At the PBE level, orthorhombic perovskite TaNaO$_{3}$ (Pnma, no. 62) (+2% [001] uniaxial strain, lateral dimensions fixed) shows a lowest q = 0 optical phonon frequency ν$_{opt}$ (minus sign if imaginary) of -70.77 cm^-1, an average electronic part of the relative permittivity of 5.298 and a n$_{∞}$ (orientational average) of 2.302.
According to PBEsol, ordered Zr$_{0.5}$Ti$_{0.5}$O$_{2}$ (I$\bar{4}$m2, no. 119) has a volume of 12.8 Å³/atom.
At the PBE level, Al$_{2}$GaInO$_{6}$ (R3, no. 146) (-3% (10$\bar{1}$0) biaxial strain) shows an electron band mass of 0.29 m_e.
At the rev-vdW-DF2 level, ordered HgS$_{0.5}$Se$_{0.5}$ (R$\bar{3}$m, no. 166) shows a computed band gap of 0.00 eV.